Computed values

Tricarbonyl(2,3-dimethylbutadiene)ruthenium adsorbed on a-Si3N4 with 4.3 F/nm² and 4.3 NH/nm² (1.16 nm² supercell, gas pressure 10 Pa) was studied in transition-state theory on optB88-vdW//r2SCAN+rVV10 (remark: not checked against measurements; one patch of a glass that a learned potential made; the slab has a lower form), where its base-10 logarithm of the equilibrium fractional coverage of the intact adsorbate at 250 °C, without reactions equals -5.6.
Within transition-state theory on rev-vdW-DF2//r2SCAN+rVV10, (cyclopentadienyl)tris(dimethylamido)hafnium adsorbed on a full inhibitor layer of (dimethylamino)dimethyl(octyl)silane (bound by SiMe2(nOct)(NMe2) + H* → SiC10H23* + C2H7N; 2.8 per nm²) on amorphous SiO2 with 4.1 OH per nm² (1.45 nm² cell, gas at 10 Pa) (remark: not checked against measurements; one patch of a glass that a learned potential made; the slab has a lower form; with estimated vibrations) is found to have a base-10 logarithm of the equilibrium fractional coverage of the intact adsorbate at 250 °C, without reactions of -6.5.
Within transition-state theory on rev-vdW-DF2//r2SCAN+rVV10, tricarbonyl(trimethylenemethane)ruthenium adsorbed on a full inhibitor layer of 1,2,4-triazole (bound by triazole → C2H2N3* + ½ H2; 5.4 per nm²), less one molecule per cell, on clean (111) facet of Cu (1.48 nm² supercell, gas pressure 10 Pa) (remark: not checked against measurements; the inhibitors move aside, over an unknown barrier; with estimated vibrations) is found to have a base-10 logarithm of the equilibrium fractional coverage of the intact adsorbate at 250 °C, without reactions of -10.3.
MoCl5 adsorbed on a full inhibitor layer of CF3C2H4SH (bound by CF3C2H4SH → C3H4SF3* + ½ H2; 5.6 per nm²), less one molecule per cell, on bare (100) face of TiN (1.78 nm² supercell, gas pressure 10 Pa) was studied in transition-state theory on rev-vdW-DF2//r2SCAN+rVV10 (remark: not checked against measurements; its electronic state is in doubt; with estimated vibrations), where its base-10 logarithm of the equilibrium fractional coverage of the intact adsorbate at 400 °C, without reactions equals -10.8.
Within transition-state theory on HSE06-D3(BJ)//r2SCAN+rVV10, MoO2Cl2 adsorbed on a full inhibitor layer of bis(dimethylamino)dimethylsilane (bound by SiMe2(NMe2)2 + H* → SiC4H12N* + C2H7N; 1.7 per nm²), less one molecule per cell, on amorphous HfO2 with 6.7 OH per nm² (1.19 nm² cell, gas at 10 Pa) (remark: not checked against measurements; one patch of a glass that a learned potential made; with estimated vibrations) is found to have a base-10 logarithm of the equilibrium fractional coverage of the intact adsorbate at 400 °C, without reactions of -2.4.
Within transition-state theory on rev-vdW-DF2//r2SCAN+rVV10, tetrakis(dimethylamido)hafnium adsorbed on a full inhibitor layer of (tert-butyl)(dimethylamino)dimethylsilane (bound by SiMe2(tBu)(NMe2) → SiC8H20N* + ½ H2; 2.0 per nm²), less one molecule per cell, on clean (110) facet of W (1.48 nm² supercell, gas pressure 10 Pa) (remark: not checked against measurements; with estimated vibrations) is found to have a base-10 logarithm of the equilibrium fractional coverage of the intact adsorbate at 250 °C, without reactions of -12.0.
Within transition-state theory on r2SCAN+rVV10, bis(cyclopentadienyl)dimethylhafnium adsorbed on a full inhibitor layer of aniline (bound by aniline → C6H6N* + ½ H2; 1.9 per nm²) on clean (0001) facet of Ru (1.57 nm² supercell, gas pressure 10 Pa) (remark: not checked against measurements; with estimated vibrations) is found to have a base-10 logarithm of the equilibrium fractional coverage of the intact adsorbate at 250 °C, without reactions of -5.8.
Bis(acetylacetonato)dicarbonylruthenium adsorbed on clean (110) facet of Mo (1.54 nm² supercell, gas pressure 10 Pa) was studied in transition-state theory on rev-vdW-DF2//r2SCAN+rVV10 (remark: this method missed its lab check on desorption; the adsorbed molecule has a nearly broken bond), where its base-10 logarithm of the equilibrium fractional coverage of the intact adsorbate at 250 °C, without reactions equals 0.0.
Tetrakis(dimethylamido)hafnium adsorbed on a full inhibitor layer of 3-hexyne (bound by hexyne + H* → C6H11*; 2.7 per nm²), less one molecule per cell, on amorphous WO3 with an OH density of 4.1 nm⁻², as a model of native W oxide (1.46 nm² supercell, gas pressure 10 Pa) was studied in transition-state theory on optB88-vdW//r2SCAN+rVV10 (remark: not checked against measurements; one patch of a glass that a learned potential made; with estimated vibrations), where its base-10 logarithm of the equilibrium fractional coverage of the intact adsorbate at 250 °C, without reactions equals -3.7.
(1-ethyl-1,4-cyclohexadiene)(ethylbenzene)ruthenium adsorbed on amorphous MoO3 with 4.1 OH per nm² (a model of molybdenum's native oxide) (1.46 nm² cell, gas at 10 Pa) was studied in transition-state theory on rev-vdW-DF2//r2SCAN+rVV10 (remark: not checked against measurements; one patch of a glass that a learned potential made), where its base-10 logarithm of the equilibrium fractional coverage of the intact adsorbate at 250 °C, without reactions equals 0.0.
Within transition-state theory on HSE06-D3(BJ)//r2SCAN+rVV10, H2 adsorbed on Cu2O(100) with 5.6 bridging OH per nm² (a model of copper's native oxide), carrying the product of MoCp2H2 → MoH(C5H5)2* + H* (1.43 nm² supercell, gas pressure 10 Pa) (remark: not checked against measurements) is found to have a base-10 logarithm of the equilibrium fractional coverage of the intact adsorbate at 250 °C, without reactions of -6.9.
Within transition-state theory on r2SCAN+rVV10, (tert-butyl)phosphine adsorbed on Si0.5Ge0.5(100)-(2×1) slab with one H adsorbed on each atom of the surface dimers (1.22 nm² supercell, gas pressure 10 Pa) (remark: not checked against measurements; one random arrangement of the alloy) is found to have a base-10 logarithm of the equilibrium fractional coverage of the intact adsorbate at 250 °C, without reactions of -9.4.
Within transition-state theory on optB88-vdW//r2SCAN+rVV10, MoCl5 adsorbed on dimerized Si(100)-(2×1) slab bearing one OH per dimer along one side of the row and one H per dimer along the other (1.18 nm² supercell, gas pressure 10 Pa) (remark: not checked against measurements; a lower, reacted state exists; includes a surface proton's move) is found to have a base-10 logarithm of the equilibrium fractional coverage of the intact adsorbate at 250 °C, without reactions of 0.0.
Within transition-state theory on rev-vdW-DF2//r2SCAN+rVV10, MoO2Cl2 adsorbed on a full inhibitor layer of butylphosphonic acid (bound by BuPO3H2 → PC4H10O3* + H*; 2.8 per nm²), less one molecule per cell, on Co native oxide surface model: wurtzite CoO(0001), 5.7 OH/nm², all bridging (1.40 nm² supercell, gas pressure 10 Pa) (remark: not checked against measurements; this method nearly closes the oxide's gap; with estimated vibrations) is found to have a base-10 logarithm of the equilibrium fractional coverage of the intact adsorbate at 400 °C, without reactions of -0.6.
Tetrakis(dimethylamido)hafnium adsorbed on a full inhibitor layer of butanal (bound by butanal → C4H7O* + ½ H2; 6.1 per nm²), less one molecule per cell, on clean (0001) facet of Co (1.47 nm² supercell, gas pressure 10 Pa) was studied in transition-state theory on optB88-vdW//r2SCAN+rVV10 (remark: not checked against measurements; the reference layer relaxed to a lower form; with estimated vibrations), where its base-10 logarithm of the equilibrium fractional coverage of the intact adsorbate at 250 °C, without reactions equals -7.9.
Bis(ethylcyclopentadienyl)ruthenium adsorbed on clean (110) facet of Ta (1.23 nm² supercell, gas pressure 10 Pa) was studied in transition-state theory on rev-vdW-DF2//r2SCAN+rVV10 (remark: this method missed its lab check on desorption; the adsorbed molecule has a nearly broken bond), where its base-10 logarithm of the equilibrium fractional coverage of the intact adsorbate at 250 °C, without reactions equals 0.0.